Simulation summary

Crystal & Space group & Functional & net spin moment [Bohr magnetons per atom] \\
\hline
YZrOs$_4$ & P$\bar{3}$m1, no. 164 & PBE & 0.00 \\
RhZnGa & Pnma, no. 62 & r²SCAN & 0.00 \\